Computed values

Compound, Space group, System, Functional, Remark, Result
Sc-Pd-Al compound Sc2Pd3Al, No. 164, "substitutional indium on the aluminum site, site fraction 1/8", GAM, doubtful: it includes the strain energy of another functional's geometry, substitution energy 0.16 eV
Ti2Ta2Zn, Fmmm, "(100) surface, 5.2 Å film", r2SCAN, -, E_surf 2.20 J/m2
calcium gold germanide Ca5Au4Ge, No. 123, -, HSEsol, -, calculated band gap 0.00 eV
Ta-Ir compound TaIr, No. 51, "substitutional manganese on the tantalum site (site 2 of 2), site fraction 1/12", HSE06, -, substitution energy 0.64 eV
barium magnesium zinc silicide Ba2MgZn3Si4, No. 115, "substitutional lanthanum on the barium site, site fraction 1/8", BEEF-vdW, doubtful: it includes the strain energy of another functional's geometry, substitution energy -0.84 eV
Ti-Ni-Au compound Ti2NiAu, No. 99, "(110) facet, 4.5 Å thick layer", SevenNet-0 (machine-learned potential), -, E_surf 1.23 J/m2
indium gallium aluminum antimonide InGaAl2Sb4, No. 38, "substitutional germanium on the gallium site (site 2 of 2), site fraction 1/4", r2SCAN, doubtful, substitution energy 1.21 eV
rubidium hafnium telluride Rb4HfTe4, No. 121, "(110) facet, 5.2 Å thick layer", HSE06, -, E_surf 0.19 J/m2